DFT results

r²SCAN run on GaN3Sc2 (space group No. 11) finished: shear modulus (Hill average) = 123.6 GPa, Young's modulus (Hill average) = 311.2 GPa, Poisson's ratio (Hill average) = 0.259, longitudinal speed of sound in a polycrystal = 8.581 km/s, transverse speed of sound in a polycrystal = 4.896 km/s
SevenNet-l3i5 (machine-learned potential) run on Cu4Pt (space group No. 12) finished: shear modulus (Hill average) = 41.53 GPa, Young's modulus (Hill average) = 115.1 GPa, elastic constant C11 = 215.1 GPa, elastic constant C12 = 139.2 GPa, elastic constant C13 = 151.8 GPa, elastic constant C33 = 191.5 GPa
MACE-MPA-0 (machine-learned potential) run on W5Pt (space group Cmmm) finished: shear modulus (Hill average) = 71.04 GPa, Young's modulus (Hill average) = 196.0 GPa, Poisson's ratio (Hill average) = 0.380, longitudinal speed of sound in a polycrystal = 4.337 km/s, transverse speed of sound in a polycrystal = 1.910 km/s, elastic Debye temperature = 255.6 K
PET-MAD-S 1.6 (machine-learned potential) run on Cs3SbF6 (space group R3) finished: shear modulus (Hill average) = 5.60 GPa, Young's modulus (Hill average) = 15.60 GPa, elastic constant C11 = 39.24 GPa, elastic constant C12 = 26.67 GPa, elastic constant C13 = 14.46 GPa, elastic constant C33 = 33.94 GPa
MACE-MPA-0 (machine-learned potential) run on Ag2BeO4Si (space group No. 82) finished: shear modulus (Hill average) = 38.04 GPa, Young's modulus (Hill average) = 102.9 GPa, elastic constant C11 = 181.6 GPa, elastic constant C12 = 90.63 GPa, elastic constant C13 = 94.73 GPa, elastic constant C33 = 137.3 GPa
EAM (force field) run on FeNiPt8 (space group No. 10) finished: shear modulus (Hill average) = 65.28 GPa, Young's modulus (Hill average) = 180.2 GPa, highest zone-centre vibration of the computed cell = 239.6 cm⁻¹, energy of mixing from FePt4 and NiPt4 in the R-3m structure = -2.455 meV/atom, Poisson's ratio (Hill average) = 0.380, longitudinal speed of sound in a polycrystal = 4.151 km/s
MACE-MPA-0 (machine-learned potential) run on Al3AsSb2 (space group No. 8) finished: shear modulus (Hill average) = 26.58 GPa, Young's modulus (Hill average) = 68.92 GPa, Poisson's ratio (Hill average) = 0.297, Vickers hardness (empirical estimate) = 4.013 GPa, longitudinal speed of sound in a polycrystal = 4.785 km/s, transverse speed of sound in a polycrystal = 2.573 km/s
PET-OMat-S (machine-learned potential) run on GaN8Sc7 (space group No. 65) finished: shear modulus (Hill average) = 134.2 GPa, Young's modulus (Hill average) = 327.1 GPa, Poisson's ratio (Hill average) = 0.218, longitudinal speed of sound in a polycrystal = 9.063 km/s, transverse speed of sound in a polycrystal = 5.439 km/s, elastic Debye temperature = 797.0 K
PET-OMAD-S (machine-learned potential) run on C2NZr3 (space group No. 139) finished: shear modulus (Hill average) = 152.3 GPa, Young's modulus (Hill average) = 372.9 GPa, elastic constant C11 = 421.5 GPa, elastic constant C12 = 165.0 GPa, elastic constant C13 = 88.49 GPa, elastic constant C33 = 498.1 GPa
MACE-MPA-0 (machine-learned potential) run on Cd2Si2P3Bi (space group C2) finished: shear modulus (Hill average) = 16.52 GPa, Young's modulus (Hill average) = 45.24 GPa, Poisson's ratio (Hill average) = 0.370, longitudinal speed of sound in a polycrystal = 4.014 km/s, transverse speed of sound in a polycrystal = 1.826 km/s, elastic Debye temperature = 211.2 K
PET-OMAD-S (machine-learned potential) run on Au2In3Sb (space group No. 160) finished: shear modulus (Hill average) = 7.23 GPa, Young's modulus (Hill average) = 20.98 GPa, elastic constant C11 = 82.12 GPa, elastic constant C12 = 68.57 GPa, elastic constant C13 = 64.28 GPa, elastic constant C33 = 79.79 GPa
r²SCAN run on B2CdGeO6 (space group No. 148) finished: shear modulus (Hill average) = 76.99 GPa, Young's modulus (Hill average) = 200.2 GPa, elastic constant C11 = 375.2 GPa, elastic constant C12 = 130.7 GPa, elastic constant C13 = 102.1 GPa
PET-OMAD-S (machine-learned potential) run on AlAs2BaCu (space group No. 119) finished: shear modulus (Hill average) = 26.81 GPa, Young's modulus (Hill average) = 69.75 GPa, elastic constant C11 = 126.9 GPa, elastic constant C12 = 23.55 GPa, elastic constant C13 = 35.34 GPa, elastic constant C33 = 87.58 GPa
PET-OMAD-S (machine-learned potential) run on STe4Zn5 (space group No. 119) finished: shear modulus (Hill average) = 25.15 GPa, Young's modulus (Hill average) = 65.06 GPa, elastic constant C11 = 93.09 GPa, elastic constant C12 = 23.71 GPa, elastic constant C13 = 41.65 GPa, elastic constant C33 = 73.01 GPa
MACE-MPA-0 (machine-learned potential) run on AlC2Co4Fe2Ga (space group No. 139) finished: shear modulus (Hill average) = 100.3 GPa, Young's modulus (Hill average) = 258.6 GPa, highest zone-centre vibration of the computed cell = 610.7 cm⁻¹, Poisson's ratio (Hill average) = 0.289, longitudinal speed of sound in a polycrystal = 6.754 km/s, transverse speed of sound in a polycrystal = 3.682 km/s
MACE-MPA-0 (machine-learned potential) run on Ta2NbC2Si (space group I4mm) finished: shear modulus (Hill average) = 64.78 GPa, Young's modulus (Hill average) = 176.7 GPa, elastic constant C11 = 367.6 GPa, elastic constant C12 = 183.1 GPa, elastic constant C13 = 138.8 GPa, elastic constant C33 = 304.9 GPa
PET-OMat-S (machine-learned potential) run on LaCo2Sn2B (space group P4/mmm) finished: shear modulus (Hill average) = 45.21 GPa, Young's modulus (Hill average) = 118.2 GPa, elastic constant C11 = 198.1 GPa, elastic constant C12 = 64.65 GPa, elastic constant C13 = 76.50 GPa, elastic constant C33 = 116.9 GPa
LDA run on BiCl6MgTl (space group No. 149) (remark: doubtful: it relaxed to a cell whose proportions differ from the given one's by over 8%) finished: shear modulus (Hill average) = 6.77 GPa, Young's modulus (Hill average) = 18.55 GPa, elastic constant C11 = 45.42 GPa, elastic constant C12 = 31.43 GPa, elastic constant C13 = 18.07 GPa, elastic constant C33 = 20.21 GPa
optB88-vdW run on Al4Br4S2SeTe (space group No. 1) finished: shear modulus (Hill average) = 8.70 GPa, Young's modulus (Hill average) = 22.02 GPa, highest zone-centre vibration of the computed cell = 475.1 cm⁻¹, energy of mixing from Al2SeSBr2 and Al2TeSBr2 in the P-1 structure = 5.011 meV/atom, Poisson's ratio (Hill average) = 0.265
MACE-MPA-0 (machine-learned potential) run on CrMn2Ru (space group No. 225) finished: shear modulus (Hill average) = 64.58 GPa, Young's modulus (Hill average) = 170.2 GPa, elastic constant C11 = 207.4 GPa, elastic constant C12 = 129.7 GPa, elastic constant C44 = 90.79 GPa, Poisson's ratio (Hill average) = 0.318
rVV10 run on Hf2PtSSe5 (space group No. 156) finished: shear modulus (Hill average) = 24.01 GPa, Young's modulus (Hill average) = 59.75 GPa, elastic constant C11 = 123.5 GPa, elastic constant C12 = 30.38 GPa, elastic constant C13 = 15.35 GPa
SevenNet-l3i5 (machine-learned potential) run on Mn2W (space group No. 227) finished: shear modulus (Hill average) = 89.47 GPa, Young's modulus (Hill average) = 236.8 GPa, elastic constant C11 = 321.8 GPa, elastic constant C12 = 174.6 GPa, elastic constant C44 = 101.9 GPa, Poisson's ratio (Hill average) = 0.324
BLYP run on HgMgTe2 (space group No. 31) finished: shear modulus (Hill average) = 12.27 GPa, Young's modulus (Hill average) = 32.17 GPa, Poisson's ratio (Hill average) = 0.311, longitudinal speed of sound in a polycrystal = 2.917 km/s, transverse speed of sound in a polycrystal = 1.528 km/s
PET-MAD-S 1.6 (machine-learned potential) run on Ca2HgSSe2 (space group Cmc21) finished: shear modulus (Hill average) = 11.62 GPa, Young's modulus (Hill average) = 31.89 GPa, Poisson's ratio (Hill average) = 0.372, longitudinal speed of sound in a polycrystal = 3.613 km/s, transverse speed of sound in a polycrystal = 1.630 km/s, elastic Debye temperature = 176.5 K